Simulation summary

orthorhombic Sr3In2P4 in Pnnm, hydrogen at an interstitial site (H_{i}) | r²SCAN+rVV10 with HSE06 band edges | trap level Et − Ev (+/-): 1.03 eV | trap depth Ec − Et (+/-): 0.29 eV